Simulation summary

According to r2SCAN meta-GGA, FrDy2AlO5 (R-3c) (remark: 4f moments left out) has a magnetic moment of 0.0 μ_B/atom.
At the r2SCAN meta-GGA level, Ti2CuZn3 (P6_3/mmc) shows a magnetic moment of 0.5 μ_B/atom.
At the r2SCAN meta-GGA level, WRu3 (P-6m2) shows a magnetic moment of 0.0 μ_B/atom.
At the r2SCAN meta-GGA level, LaTaCuSi (C2/m) shows a magnetic moment of 0.0 μ_B/atom.
According to r2SCAN+rVV10, Sc3AsO6 (P21/m) has a magnetic moment of 0.0 μ_B/atom.
At the r2SCAN+U level, Au2ZrTiO5 (Cm) shows a magnetic moment of 0.0 μ_B/atom.
At the r2SCAN+U level, Ni2ScNbO6 (R3) shows a magnetic moment of 0.0 μ_B/atom.
According to r2SCAN+rVV10, Sb3S4 (P2_1/m) has a magnetic moment of 0.0 μ_B/atom.
At the r2SCANh level, BaZrSe3 (Pnma) shows a magnetic moment of 0.0 μ_B/atom.
According to r2SCAN meta-GGA, LaTi4Pd2 (Pmmn) (remark: the magnetic order is undecided) has a magnetic moment of 0.0 μ_B/atom.
At the r2SCAN+rVV10 level, Ni4AgZn4Al (P4/mmm) (remark: the magnetic order is undecided) shows a magnetic moment of 0.0 μ_B/atom.
At the r2SCAN+U level, Zn7Mo6O24 (P-1) shows a magnetic moment of 0.0 μ_B/atom.
According to r2SCAN meta-GGA, Cs4(OH)I3 (P4mm) has a magnetic moment of 0.0 μ_B/atom.
According to r2SCAN+rVV10, K2CrSe3 (C2/c) (remark: the magnetic order is undecided) has a magnetic moment of 0.3 μ_B/atom.
According to r2SCAN meta-GGA, Mg5TiO6 (P-3m1) has a magnetic moment of 0.0 μ_B/atom.
According to r2SCAN meta-GGA, Pt2Rh3O7 (P3) has a magnetic moment of 0.0 μ_B/atom.